First-principles data

crystal & system & functional & remark & result \\
\hline
6-layer WS2 multilayer stacked AbA BcB CaC AbA CaC AbA from the bottom up & stacking order: bottom → top, anions: uppercase & r2SCAN+rVV10 & - & vdW gap d_vdW between layers 1 and 2 from the bottom (atomic plane to atomic plane) 3.131 Å; vdW gap d_vdW between layers 2 and 3 from the bottom (atomic plane to atomic plane) 3.119 Å; vdW gap d_vdW between layers 3 and 4 from the bottom (atomic plane to atomic plane) 3.118 Å; vdW gap d_vdW between layers 4 and 5 from the bottom (atomic plane to atomic plane) 3.120 Å; vdW gap d_vdW between layers 5 and 6 from the bottom (atomic plane to atomic plane) 3.131 Å \\
6-layer stack of BN in Ab Bc Ab Ca Bc Ca stacking & stacking order: bottom → top, anions: uppercase & r2SCAN+rVV10 & - & vdW gap d_vdW between layers 1 and 2 from the bottom (atomic plane to atomic plane) 3.276 Å; vdW gap d_vdW between layers 2 and 3 from the bottom (atomic plane to atomic plane) 3.263 Å; vdW gap d_vdW between layers 3 and 4 from the bottom (atomic plane to atomic plane) 3.261 Å; vdW gap d_vdW between layers 4 and 5 from the bottom (atomic plane to atomic plane) 3.261 Å; vdW gap d_vdW between layers 5 and 6 from the bottom (atomic plane to atomic plane) 3.274 Å \\
a 4-layer stack of GaSe in AbbA CaaC AbbA BccB stacking & sites lettered from the bottom, anions in capitals & rev-vdW-DF2 & not checked against measurements; sensitive to the choice of valence shells & vdW gap d_vdW between layers 1 and 2 from the bottom (atomic plane to atomic plane) 3.213 Å; vdW gap d_vdW between layers 2 and 3 from the bottom (atomic plane to atomic plane) 3.210 Å; vdW gap d_vdW between layers 3 and 4 from the bottom (atomic plane to atomic plane) 3.212 Å \\
4-layer GaS slab in the AbbA/CaaC/AbbA/BccB stacking order & stacking order: bottom → top, anions: uppercase & rev-vdW-DF2 & not checked against measurements & vdW gap d_vdW between layers 1 and 2 from the bottom (atomic plane to atomic plane) 3.136 Å; vdW gap d_vdW between layers 2 and 3 from the bottom (atomic plane to atomic plane) 3.131 Å; vdW gap d_vdW between layers 3 and 4 from the bottom (atomic plane to atomic plane) 3.136 Å \\
4-layer stack of MoSi2N4 in AbBcBbA BcCaCcB CaAbAaC BcCaCcB stacking & stacking order: bottom → top, anions: uppercase & DFT (LDA) & not checked against measurements & vdW gap d_vdW between layers 1 and 2 from the bottom (atomic plane to atomic plane) 2.999 Å; vdW gap d_vdW between layers 2 and 3 from the bottom (atomic plane to atomic plane) 2.996 Å; vdW gap d_vdW between layers 3 and 4 from the bottom (atomic plane to atomic plane) 2.998 Å \\
a 5-layer stack of MoSe2 in AbA BcB AbA CaC AbA stacking & sites lettered from the bottom, anions in capitals & optB86b-vdW & not checked against measurements; sensitive to the choice of valence shells & vdW gap d_vdW between layers 1 and 2 from the bottom (atomic plane to atomic plane) 3.167 Å; vdW gap d_vdW between layers 2 and 3 from the bottom (atomic plane to atomic plane) 3.168 Å; vdW gap d_vdW between layers 3 and 4 from the bottom (atomic plane to atomic plane) 3.169 Å; vdW gap d_vdW between layers 4 and 5 from the bottom (atomic plane to atomic plane) 3.169 Å \\